Simulation summary

- HgZn3S2Se2 (Pm), +3% uniaxial strain along [100], other dimensions held: Stillinger-Weber (force field) (remark: without LO-TO splitting) top zone-centre optical mode 424 cm^-1
- AsTe₃ (Pmmm), at the lattice parameters of SbTe₃: GGA-PBEsol (remark: without LO-TO splitting) top zone-centre optical mode 148 cm^-1
- Ge₂NiPdSi₂ (R3̄m), at the lattice parameters of CoNiGe₂Si₂: SevenNet-0 (machine-learned potential) (remark: without LO-TO splitting) top zone-centre optical mode 362 cm^-1
- RbAgSi2 (P4/mmm): GGA-PBEsol (remark: without LO-TO splitting) top zone-centre optical mode 682 cm^-1
- AgO (P42/mmc): BEEF-vdW (remark: without LO-TO splitting) top zone-centre optical mode 427 cm^-1
- PtS₃SeSn (Cm): rVV10 (remark: without LO-TO splitting) top zone-centre optical mode 305 cm^-1
- Be₂Mg₂OTe₃ (P4̄m2): r2SCAN meta-GGA (remark: without LO-TO splitting) top zone-centre optical mode 542 cm^-1
- Rb2Ag2TiSe4 (C222), on the lattice of K2Ag2TiSe4: r2SCAN meta-GGA (remark: without LO-TO splitting) top zone-centre optical mode 328 cm^-1